First-principles data

[r2SCAN+D3(BJ)-ATM] C4Br4S3 in P-1, (010) in-plane biaxial strain of -0.75%: ΔE vs. the undeformed cell = 0.154 meV per atom, average of the two in-plane principal stresses (tension taken as positive) = -0.162 GPa
[GGA-PBEsol] Cd2HfTiO6 in R3, -1.5% strain applied along the [0001] axis: ΔE vs. the undeformed cell = 1.339 meV per atom, uniaxial stress (tension positive) = -2.184 GPa